Calculated properties

Crystal  Space group  Case  Theory  Remark  Result
NaLi2H3N2  Pm, #6  carbon-for-nitrogen substitution (CN) (4-fold site), 1-in-8 replacement  LDA  -  net spin magnetization integrated over the cell 1 μ_B; largest local spin magnetic moment μ_spin 0.218 μ_B
Rb4K2Fe2O5  Cm, #8  nickel-for-iron substitution (NiFe) (site 1 of 2), 1-in-4 replacement  LDA+U  -  net spin magnetization integrated over the cell 2 μ_B; largest local spin magnetic moment μ_spin 3.554 μ_B
bixbyite In2O3  Ia-3  Fe substituting for In (site 1 of 2), 1 in 16  r2SCAN  -  net spin magnetization integrated over the cell 5 μ_B; largest local spin magnetic moment μ_spin 4.113 μ_B
stannite-type CuMn2InSe4  I-42m  neutral Mn interstitial, 32-atom cell  LDA  -  net spin magnetization integrated over the cell 5 μ_B; largest local spin magnetic moment μ_spin 4.522 μ_B
In4Al3P7  R3m  O substituting for P (site 4 of 7), 1 in 21  PBEsol  doubtful: the moment doesn't fit the electron count, so bands are partly filled on this k-mesh  net spin magnetization integrated over the cell 0.875 μ_B; largest local spin magnetic moment μ_spin 0.050 μ_B
caesium silver indium chloride (Cs2AgInCl6)  I4/mmm, #139  selenium-for-chlorine substitution (SeCl), 1-in-18 replacement  r²SCAN+D4  -  net spin magnetization integrated over the cell 1 μ_B; largest local spin magnetic moment μ_spin 0.555 μ_B
WMoSSe3  Pmm2  neutral Mo-on-Se antisite (site 2 of 3), 48-atom cell  TASK  -  net spin magnetization integrated over the cell 1.999 μ_B; largest local spin magnetic moment μ_spin 2.263 μ_B
wadsleyite (dimagnesium silicate)  Imma, #74  zinc-for-silicon substitution (ZnSi), 1-in-4 replacement  BLYP  -  net spin magnetization integrated over the cell 2 μ_B; largest local spin magnetic moment μ_spin 0.464 μ_B
CsGdS2  P63/mmc  Bi substituting for S, 1 in 16  TM  doubtful: the cell isn't fully relaxed  net spin magnetization integrated over the cell 55.22 μ_B; largest local spin magnetic moment μ_spin 6.756 μ_B
SrCaS2O8  P-3m1, #164  chlorine-for-oxygen substitution (ClO) (1-fold site), 1-in-24 replacement  AM05  -  net spin magnetization integrated over the cell 1 μ_B; largest local spin magnetic moment μ_spin 0.260 μ_B
Rb4AuICl2  P2/m  O substituting for Cl (site 2 of 2), 1 in 8  PBEsol  -  net spin magnetization integrated over the cell 1 μ_B; largest local spin magnetic moment μ_spin 0.965 μ_B
tellurium(VI) oxide (TeO3)  P6_322, #182  niobium-for-tellurium substitution (NbTe), 1-in-12 replacement  r2SCAN  -  net spin magnetization integrated over the cell 1 μ_B; largest local spin magnetic moment μ_spin 0.097 μ_B
hcp cobalt metal  P6_3/mmc, #194  substitutional gallium dopant (GaCo), 1-in-36 replacement  PBEsol  doubtful  net spin magnetization integrated over the cell 54.33 μ_B
YTiSi2O7  C2  neutral O vacancy (site 4 of 4), 33-atom cell  HLE17  -  net spin magnetization integrated over the cell 3 μ_B; largest local spin magnetic moment μ_spin 0.973 μ_B
CrPtPd6  P4/mmm, #123  gold-for-platinum substitution (AuPt), 1-in-4 replacement  mBEEF  doubtful  net spin magnetization integrated over the cell 8.093 μ_B
WMoSeTe3  P-6m2, #187  vanadium-for-tungsten substitution (next to 6 Te), 1-in-6 replacement  rev-vdW-DF2  doubtful: the moment doesn't fit the electron count, so bands are partly filled on this k-mesh  net spin magnetization integrated over the cell 0.621 μ_B; largest local spin magnetic moment μ_spin 0.323 μ_B
RbCO2  Pbam  F substituting for O (site 1 of 2), 1 in 16  LDA  -  net spin magnetization integrated over the cell 1 μ_B; largest local spin magnetic moment μ_spin 0.429 μ_B
cassiterite (tin(IV) oxide)  -  copper-for-tin substitution (CuSn), 1-in-8 replacement  PBEsol  doubtful: the moment doesn't fit the electron count, so bands are partly filled on this k-mesh  net spin magnetization integrated over the cell 0.527 μ_B; largest local spin magnetic moment μ_spin 0.215 μ_B
H3OBr  -  neutral bromine vacancy (VBr) in a sheet, 35 atoms/cell  r²SCAN+D3(BJ)-ATM  -  net spin magnetization integrated over the cell 1 μ_B; largest local spin magnetic moment μ_spin 0.038 μ_B
LiFeTi2O6  R3  Na substituting for Li, 1 in 4  PBEsol  not the ground state  net spin magnetization integrated over the cell 20 μ_B; largest local spin magnetic moment μ_spin 3.819 μ_B
InAl5P6  C222, #21  neutral phosphorus vacancy (VP) (next to 4 Al), 24 atoms/cell  TASK  -  net spin magnetization integrated over the cell 1 μ_B; largest local spin magnetic moment μ_spin 0.086 μ_B
RbCl2F  P4/mmm, #123  neutral fluorine vacancy (VF), 32 atoms/cell  PBEsol  -  net spin magnetization integrated over the cell 1 μ_B; largest local spin magnetic moment μ_spin 0.458 μ_B
Ba2AuInO4  P4/mmm  neutral Ba vacancy, 32-atom cell  r2SCAN  doubtful: the moment doesn't fit the electron count, so bands are partly filled on this k-mesh  net spin magnetization integrated over the cell 1.779 μ_B; largest local spin magnetic moment μ_spin 0.161 μ_B
zinc monoxide (ZnO)  F-43m, #216  palladium-for-zinc substitution (PdZn), 1-in-16 replacement  r2SCAN  -  net spin magnetization integrated over the cell 2.031 μ_B; largest local spin magnetic moment μ_spin 1.140 μ_B
MgLa3AlS7  P63  Cl substituting for S (site 3 of 3), 1 in 14  DD-r²SCANH  doubtful  net spin magnetization integrated over the cell 0.250 μ_B; largest local spin magnetic moment μ_spin 0.045 μ_B
Cs6OTe2  P-3, #147  iodine-for-tellurium substitution (ITe), 1-in-6 replacement  MVS  doubtful  net spin magnetization integrated over the cell 0.977 μ_B
scheelite-type barium molybdate(VI)  -  rhodium-for-molybdenum substitution (RhMo), 1-in-4 replacement  r2SCAN  -  net spin magnetization integrated over the cell 1 μ_B; largest local spin magnetic moment μ_spin 0.387 μ_B
Mg2PN3  Cmc21  Cd substituting for P, 25% Cd  r2SCAN  -  net spin magnetization integrated over the cell 3 μ_B; largest local spin magnetic moment μ_spin 0.712 μ_B
TaRu2In  P4/mmm, #123  germanium-for-indium substitution (GeIn), 1-in-8 replacement  PBEsol  doubtful  net spin magnetization integrated over the cell 0.283 μ_B; largest local spin magnetic moment μ_spin 0.017 μ_B
MgCd5S4Te2  P3m1  Sb substituting for Te (next to 4 Cd), 1 in 8  PBEsol  doubtful: the moment doesn't fit the electron count, so bands are partly filled on this k-mesh  net spin magnetization integrated over the cell 0.584 μ_B; largest local spin magnetic moment μ_spin 0.153 μ_B
CaMo2O4  Imma, #74  chromium-for-molybdenum substitution (CrMo), 1-in-8 replacement  r2SCAN  -  net spin magnetization integrated over the cell 0.000 μ_B; largest local spin magnetic moment μ_spin 2.530 μ_B
sodium manganese orthosilicate (Na2MnSiO4)  Pc, #7  neutral oxygen vacancy (VO) (site 2 of 4), 32 atoms/cell  PBEsol  -  net spin magnetization integrated over the cell 20 μ_B; largest local spin magnetic moment μ_spin 4.034 μ_B